DFT results

compound  space group  system  theory  remark  result
4H-SiC  P63mc  Ga on Si's site next to O on C's site, in its lowest form at each charge  DFT-HSE06  it may have changed its form; not checked against measurements  (0/-1) charge transition level above the VBM at -2% biaxial strain in the (001) plane 2.907 eV
cubic GaP  -  Sb at the Ga position (Sb_{Ga}), lowest-energy structure taken separately for each charge  DFT-HSE06  it may have changed its form; not checked against measurements  (+1/0) charge transition level above the VBM at -2% biaxial strain in the (001) plane 1.319 eV; (+1/0) charge transition level above the VBM at -1% strain under uniaxial stress along [110] 1.342 eV